DFT results

PET-OMAD-S (machine-learned potential) predicts that CdS7SeZn7 (P3m1) has an elastic stiffness c44 of 25.92 GPa, a Poisson's ratio (Hill) of 0.314, a longitudinal wave velocity of the polycrystalline aggregate of 4.985 km s⁻¹, a polycrystalline shear wave velocity of 2.598 km s⁻¹ and a Debye temperature from elastic wave velocities of 317.8 K.
SevenNet-0 (machine-learned potential) gives Br6In2NaY (R3) an elastic stiffness c44 of 4.96 GPa, a Poisson's ratio (Hill) of 0.386, a longitudinal wave velocity of the polycrystalline aggregate of 2.485 km s⁻¹, a polycrystalline shear wave velocity of 1.070 km s⁻¹ and a Debye temperature from elastic wave velocities of 108.8 K.
SevenNet-l3i5 (machine-learned potential) predicts that MgIn2HfO6 (R3) has an elastic stiffness c44 of 62.18 GPa, a Poisson's ratio (Hill) of 0.313, a longitudinal wave velocity of the polycrystalline aggregate of 5.778 km s⁻¹, a polycrystalline shear wave velocity of 3.013 km s⁻¹ and a Debye temperature from elastic wave velocities of 432.9 K.
PET-OMAD-S (machine-learned potential) predicts that CaCuGaPd (R3m) has an elastic stiffness c44 of 15.48 GPa, a Poisson's ratio (Hill) of 0.294, a longitudinal wave velocity of the polycrystalline aggregate of 3.767 km s⁻¹, a polycrystalline shear wave velocity of 2.033 km s⁻¹ and a Debye temperature from elastic wave velocities of 252.5 K.
DFT-PBEsol predicts that PbSr2 (Fm-3m) has an elastic stiffness c44 of 12.72 GPa, a Poisson's ratio (Hill) of 0.245, a longitudinal wave velocity of the polycrystalline aggregate of 3.007 km s⁻¹, a polycrystalline shear wave velocity of 1.746 km s⁻¹ and a Debye temperature from elastic wave velocities of 165.4 K.
PET-OMat-S (machine-learned potential) gives FeNi2Ag (R-3m) an elastic stiffness c44 of 44.83 GPa, a Poisson's ratio (Hill) of 0.348, a longitudinal wave velocity of the polycrystalline aggregate of 4.839 km s⁻¹, a polycrystalline shear wave velocity of 2.338 km s⁻¹ and a Debye temperature from elastic wave velocities of 333.8 K.
MACE-MPA-0 (machine-learned potential) predicts that ordered Rb0.5K1.5S (P-4m2) has an elastic stiffness c44 of 7.04 GPa, a Poisson's ratio (Hill) of 0.268, a longitudinal wave velocity of the polycrystalline aggregate of 3.750 km s⁻¹, a polycrystalline shear wave velocity of 2.111 km s⁻¹ and a Debye temperature from elastic wave velocities of 210.8 K.
SevenNet-l3i5 (machine-learned potential) gives HfZnAl2 (I4/mmm) an elastic stiffness c44 of 40.06 GPa and a Poisson's ratio (Hill) of 0.348.
PET-OMAD-S (machine-learned potential) predicts that NbSi2Ta2 (P4/mbm) has an elastic stiffness c44 of 120.3 GPa, a Poisson's ratio (Hill) of 0.264, a longitudinal wave velocity of the polycrystalline aggregate of 5.546 km s⁻¹, a polycrystalline shear wave velocity of 3.140 km s⁻¹ and a Debye temperature from elastic wave velocities of 416.9 K.
PET-OMAD-S+D3(BJ) (machine-learned potential) gives CsKNa2Te2 (P-3m1) an elastic stiffness c44 of 14.41 GPa, a Poisson's ratio (Hill) of 0.206, a longitudinal wave velocity of the polycrystalline aggregate of 3.040 km s⁻¹, a polycrystalline shear wave velocity of 1.850 km s⁻¹ and a Debye temperature from elastic wave velocities of 189.3 K.
PET-OMAD-S (machine-learned potential) gives CSiSn6 (P3m1) an elastic stiffness c44 of 9.77 GPa, a Poisson's ratio (Hill) of 0.370, a Vickers hardness HV from an empirical formula of 2.252 GPa, a longitudinal wave velocity of the polycrystalline aggregate of 3.579 km s⁻¹, a polycrystalline shear wave velocity of 1.623 km s⁻¹ and a Debye temperature from elastic wave velocities of 180.3 K.
PET-OMAD-S (machine-learned potential) gives BiLiSSe (R3m) an elastic stiffness c44 of 21.45 GPa, a Poisson's ratio (Hill) of 0.262, a longitudinal wave velocity of the polycrystalline aggregate of 3.431 km s⁻¹, a polycrystalline shear wave velocity of 1.949 km s⁻¹ and a Debye temperature from elastic wave velocities of 230.1 K.
PET-OMat-S (machine-learned potential) predicts that Zr4TiCu (P4/mmm) has an elastic stiffness c44 of 51.92 GPa, a Poisson's ratio (Hill) of 0.330, a longitudinal wave velocity of the polycrystalline aggregate of 4.682 km s⁻¹, a polycrystalline shear wave velocity of 2.357 km s⁻¹ and a Debye temperature from elastic wave velocities of 288.6 K.
PET-MAD-S 1.6 (machine-learned potential) gives MgSc2Zr (P4/mmm) an elastic stiffness c44 of 43.77 GPa, a Poisson's ratio (Hill) of 0.288, a longitudinal wave velocity of the polycrystalline aggregate of 4.905 km s⁻¹, a polycrystalline shear wave velocity of 2.675 km s⁻¹ and a Debye temperature from elastic wave velocities of 307.8 K.
PET-OMat-S (machine-learned potential) predicts that CuMg5Y (P4/mmm) has an elastic stiffness c44 of 25.22 GPa and a Poisson's ratio (Hill) of 0.279.
SevenNet-l3i5 (machine-learned potential) predicts that BaCuTe2 (I-4m2) has an elastic stiffness c44 of 16.11 GPa, a Poisson's ratio (Hill) of 0.328, a longitudinal wave velocity of the polycrystalline aggregate of 3.356 km s⁻¹, a polycrystalline shear wave velocity of 1.698 km s⁻¹ and a Debye temperature from elastic wave velocities of 181.0 K.
PET-OMAD-S (machine-learned potential) predicts that B6V2Zr (P6/mmm) has an elastic stiffness c44 of 217.9 GPa, a Poisson's ratio (Hill) of 0.152, a longitudinal wave velocity of the polycrystalline aggregate of 9.742 km s⁻¹, a polycrystalline shear wave velocity of 6.241 km s⁻¹ and a Debye temperature from elastic wave velocities of 998.7 K.
PET-MAD-S 1.6 (machine-learned potential) predicts that C5Si2TiW2 (R3m) has an elastic stiffness c44 of 77.48 GPa, a Poisson's ratio (Hill) of 0.298, a longitudinal wave velocity of the polycrystalline aggregate of 6.685 km s⁻¹, a polycrystalline shear wave velocity of 3.585 km s⁻¹ and a Debye temperature from elastic wave velocities of 524.1 K.
PET-MAD-S 1.6 (machine-learned potential) predicts that O6PbRaW (P312) has an elastic stiffness c44 of 33.57 GPa, a Poisson's ratio (Hill) of 0.314, a longitudinal wave velocity of the polycrystalline aggregate of 3.929 km s⁻¹, a polycrystalline shear wave velocity of 2.045 km s⁻¹ and a Debye temperature from elastic wave velocities of 265.7 K.
MACE-MPA-0 (machine-learned potential) predicts that AlCdPt2 (P4/mmm) has an elastic stiffness c44 of 48.63 GPa, a Poisson's ratio (Hill) of 0.355, a longitudinal wave velocity of the polycrystalline aggregate of 3.844 km s⁻¹, a polycrystalline shear wave velocity of 1.823 km s⁻¹ and a Debye temperature from elastic wave velocities of 242.1 K.
PET-OMat-S (machine-learned potential) gives Mn2Mo (I4/mmm) an elastic stiffness c44 of 60.23 GPa, a Poisson's ratio (Hill) of 0.351, a longitudinal wave velocity of the polycrystalline aggregate of 5.196 km s⁻¹, a polycrystalline shear wave velocity of 2.489 km s⁻¹ and a Debye temperature from elastic wave velocities of 354.8 K.
MACE-MPA-0 (machine-learned potential) predicts that PdRh2Ru (P4/mmm) has an elastic stiffness c44 of 154.5 GPa, a Poisson's ratio (Hill) of 0.279, a longitudinal wave velocity of the polycrystalline aggregate of 5.921 km s⁻¹, a polycrystalline shear wave velocity of 3.281 km s⁻¹ and a Debye temperature from elastic wave velocities of 447.7 K.
hybrid DFT (HSE06) predicts that AgCs2I6La (P-3m1) has an elastic stiffness c44 of -1.87 GPa.
DFT-PBEsol gives BeMg2P2 (P3m1) an elastic stiffness c44 of 19.40 GPa, a Poisson's ratio (Hill) of 0.327, a longitudinal wave velocity of the polycrystalline aggregate of 6.731 km s⁻¹, a polycrystalline shear wave velocity of 3.413 km s⁻¹ and a Debye temperature from elastic wave velocities of 439.0 K.